First-principles data

compound  symmetry  case  theory  remark  result
YCu3Te3  R-3, #148  -  r²SCAN  -  r2SCAN electronic dielectric constant 11.87
Li2InGaTe4  I-4, #82  start: r²SCAN  G0W0@r2SCAN  -  min. Eg^dir (G0W0, r2SCAN start) 2.84 eV; difference between the direct and fundamental band gaps (G0W0 from r2SCAN) 0.00 eV
TiTa3B2N2  Pmmn, #59  -  r²SCAN  -  V/N 10.7 Å3/atom
Ra2NdFeO5  Ima2  -  r2SCAN+U  -  V/N 17.0 Å3/atom
Ba3ThSe7  Imm2  -  r²SCAN  -  D_calc 5.62 g/cm³; energy relative to competing phases -13 meV per atom; cohesive energy Ec 4.62 eV per atom
Ag2Mn3O8  R3m  -  r2SCAN+U  -  net magnetic moment μ 0.54 Bohr magnetons per atom
W3AsTe5  C2/m, #12  -  r2SCAN+rVV10  -  heat of formation -0.06 eV per atom
PbGeTeS  P2_1/m, #11  -  PBE  -  calculated Eg (direct) 0.42 eV
Ca5Si2N6  Cm, #8  -  r²SCAN  -  energy relative to competing phases 12 meV per atom
CoNi3Ga  Cmmm  -  r²SCAN  -  largest atomic magnetic moment 1.95 μB; magnetisation μ0M 0.64 T; absolute value of the spin polarization at EF 53 %; magnetic energy difference ΔE = E_other − EFM (lowest-energy other order) 9.7 meV per magnetic atom
BaBiCuS3  Cmcm  -  r2SCAN+rVV10  -  D_calc 5.92 g/cm³; energy relative to competing phases -8 meV per atom; cohesive energy Ec 4.14 eV per atom
Ba2RuO3(BO3)  R-3m, #166  -  r²SCAN  the magnetic order is undecided  largest atomic magnetic moment 1.31 μB; magnetisation μ0M 0.00 T
Sc3Tl  Pm-3m, #221  -  r²SCAN  -  elastic shear modulus 42.3 GPa; modulus of elasticity 105 GPa
Th4U3Tc3  P6_3mc, #186  -  r²SCAN  -  elastic shear modulus 25 GPa; modulus of elasticity 67 GPa
NbNi4Sb  F-43m, #216  -  PBE  -  V/N 13.4 Å3/atom
Cr2VO6  P4_2/mnm, #136  -  r2SCAN+U+rVV10  -  calculated band gap Eg 0.00 eV